amorphous Ti60Ca40 by r2SCAN (remark: a learned potential made the glass; the alloy has partly unmixed; not converged) => absolute Seebeck coefficient at 300 K 1.2 μV/K
a-W64Nb36 by r2SCAN (remark: a learned potential made the glass; some cells are partly ordered; not converged) => absolute Seebeck coefficient at 300 K -0.7 μV/K
a-Ti56Ta18Si14Zr12 by r2SCAN (remark: a learned potential made the glass; some cells are partly ordered; not converged) => absolute Seebeck coefficient at 300 K 2.4 μV/K
amorphous Ti54Ni46 by r2SCAN (remark: a learned potential made the glass; some cells are partly ordered; not converged) => absolute Seebeck coefficient at 300 K 1.9 μV/K
a-Zr64Cu36 by r2SCAN (remark: a learned potential made the glass; not converged) => absolute Seebeck coefficient at 300 K 2.7 μV/K
a-P10Si20W70 by r2SCAN (remark: a learned potential made the glass; not converged) => absolute Seebeck coefficient at 300 K -1.9 μV/K
amorphous Mg70Zn30 by r2SCAN (remark: a learned potential made the glass; some cells are partly ordered; not converged) => absolute Seebeck coefficient at 300 K -0.3 μV/K
amorphous Ni50B40Mo10 by r2SCAN (remark: a learned potential made the glass; not converged) => absolute Seebeck coefficient at 300 K -1.9 μV/K
a-Ni50W24Ta14B12 by r2SCAN (remark: a learned potential made the glass; not converged) => absolute Seebeck coefficient at 300 K 0.8 μV/K
amorphous Ti60Zr40 by r2SCAN (remark: a learned potential made the glass; some cells are partly ordered; not converged) => absolute Seebeck coefficient at 300 K 2.7 μV/K
a-W45Al25Hf15Si15 by r2SCAN (remark: a learned potential made the glass; some cells are partly ordered; not converged) => absolute Seebeck coefficient at 300 K -2.2 μV/K
non-crystalline Zr66Pd21N13 by r2SCAN (remark: a learned potential made the glass; not converged) => absolute Seebeck coefficient at 300 K 2.6 μV/K
non-crystalline W74N21Al5 by r2SCAN (remark: a learned potential made the glass; not converged) => absolute Seebeck coefficient at 300 K -4.9 μV/K
a-Mo60W40 by r2SCAN (remark: a learned potential made the glass; some cells are partly ordered; not converged) => absolute Seebeck coefficient at 300 K 2.2 μV/K
a-Zr62Si38 by r2SCAN (remark: a learned potential made the glass; not converged) => absolute Seebeck coefficient at 300 K 1.3 μV/K
a-Mo51W49 by r2SCAN (remark: a learned potential made the glass; some cells are partly ordered; not converged) => absolute Seebeck coefficient at 300 K 2.3 μV/K
a-Mo72Ni28 by r2SCAN (remark: a learned potential made the glass; not converged) => absolute Seebeck coefficient at 300 K 1.8 μV/K
amorphous Zr79Nb21 by r2SCAN (remark: a learned potential made the glass; some cells are partly ordered; not converged) => absolute Seebeck coefficient at 300 K 0.0 μV/K
amorphous Zr68Si32 by r2SCAN (remark: a learned potential made the glass; not converged) => absolute Seebeck coefficient at 300 K 0.8 μV/K